DD-RSH-CAM run on Ge4Se3S (space group P-1), vanadium (V, which isn't a vacancy) on Ge's site, an ordered alloy, on the 2i site with 1 S + 2 Se neighbours at a mean 2.53 Å finished: nearest-neighbor V-S distance (charge state 0) = 2.50 Å, off-center displacement of V (charge state 0) = 0.67 Å